Simulation summary

At the LDA level, Ge2SbScTe5 [P3m1, trigonal] (remark: doubtful: it includes the strain energy of another functional's geometry) shows an enthalpy of formation of -0.40 eV/atom.